SnIn4Ni3 [No. 99], +2.25% [110] uniaxial strain by r²SCAN (remark: doubtful) → density of states within about 0.2 eV of the Fermi level 0.468 states/eV per atom
PtBaSi3 [No. 107], (001) biaxial strain, ε = -1.5% by r²SCAN → density of states within about 0.2 eV of the Fermi level 0.310 states/eV per atom, energy relative to the unstrained cell 5.228 meV/atom, mean in-plane stress, positive in tension -2.985 GPa
Al2MoTi3 [No. 164] by MS-PBEl → density of states within about 0.2 eV of the Fermi level 0.401 states/eV per atom
Al2NiB2 [No. 127] by optB86b-vdW → density of states within about 0.2 eV of the Fermi level 0.305 states/eV per atom
Ta2TiZrN4 [No. 25] by LDA → density of states within about 0.2 eV of the Fermi level 0.362 states/eV per atom
Mn3Fe2Pt [P3m1] by HISS (remark: not the ground state) → density of states within about 0.2 eV of the Fermi level 0.380 states/eV per atom, spin polarisation near the Fermi level -37.34 %, largest spin moment on one atom 4.275 μB
NbGe2 [No. 139], +1.5% biaxial strain in (001), no Poisson relaxation by vdW-DF2 → density of states within about 0.2 eV of the Fermi level 0.422 states/eV per atom, mean Fermi velocity 5.615 10⁵ m/s, energy relative to the unstrained cell 5.942 meV/atom, mean in-plane stress, positive in tension 3.409 GPa
L12 LaPd3 [Pm-3m] by LDA → density of states within about 0.2 eV of the Fermi level 0.231 states/eV per atom, mean Fermi velocity 7.628 10⁵ m/s
CdI2-type VTe2 by LDA+SOC → density of states within about 0.2 eV of the Fermi level 0.901 states/eV per atom, largest spin moment on one atom 0.384 μB, largest orbital moment on one atom, in size 0.000 μB
SnGeSi4C4 [No. 8], (010) biaxial strain, ε = -3.6% by PBEsol → density of states within about 0.2 eV of the Fermi level 0.068 states/eV per atom, energy relative to the unstrained cell 42.42 meV/atom, mean in-plane stress, positive in tension -14.48 GPa
GaIr2Fe [No. 225], pressurized to 6 GPa by BLYP → density of states within about 0.2 eV of the Fermi level 0.750 states/eV per atom, mean Fermi velocity 2.292 10⁵ m/s, spin polarisation near the Fermi level -75.14 %, largest spin moment on one atom 3.122 μB
TiSi [No. 123], fixed TiAl cell by PBEsol (remark: doubtful) → density of states within about 0.2 eV of the Fermi level 0.625 states/eV per atom
Au [No. 166] by PBEsol → density of states within about 0.2 eV of the Fermi level 0.288 states/eV per atom, mean Fermi velocity 12.71 10⁵ m/s
Ga4Cu3PdBa2 [No. 115] by r²SCAN+SOC → density of states within about 0.2 eV of the Fermi level 0.454 states/eV per atom
Au4Pt2Ca [No. 139], +2.4% [110] uniaxial strain by r²SCAN+SOC → density of states within about 0.2 eV of the Fermi level 0.420 states/eV per atom
Ge3Te4 [R-3m], at 4 GPa by rSCAN → density of states within about 0.2 eV of the Fermi level 0.467 states/eV per atom
marcasite-type NiSe2 [Pnnm] by rMS-RPBEl → density of states within about 0.2 eV of the Fermi level 0.581 states/eV per atom
ordered GaP0.2As0.8 [No. 166] by WC (remark: doubtful) → density of states within about 0.2 eV of the Fermi level 0.535 states/eV per atom
In2CuAg2Ni [No. 156], (0001) biaxial strain, ε = -3% by LDA → density of states within about 0.2 eV of the Fermi level 0.298 states/eV per atom
W6NiGa [Pm-3], +3.6% biaxial strain in the (110) plane by LAK → density of states within about 0.2 eV of the Fermi level 0.568 states/eV per atom
Ag2CoNiAl4 [P4mm], on the lattice of Ru2CoNiAl4 by PBEsol → density of states within about 0.2 eV of the Fermi level 0.322 states/eV per atom, spin polarisation near the Fermi level -12.82 %, shear modulus (Hill average) 74.00 GPa, Young's modulus (Hill average) 199.2 GPa, elastic constant C11 247.9 GPa, elastic constant C12 193.3 GPa
PtRh4 [No. 166], fixed Rh4Ni cell by r²SCAN → density of states within about 0.2 eV of the Fermi level 1.167 states/eV per atom
NiTe2 [No. 166] by r²SCAN+D3(BJ) → density of states within about 0.2 eV of the Fermi level 0.567 states/eV per atom, mean Fermi velocity 4.679 10⁵ m/s
Co2Ga2Sn [P-3m1] by HSE12 → density of states within about 0.2 eV of the Fermi level 0.394 states/eV per atom, shear modulus (Hill average) 64.37 GPa, Young's modulus (Hill average) 169.4 GPa, elastic constant C11 245.9 GPa, elastic constant C12 109.4 GPa, elastic constant C13 90.97 GPa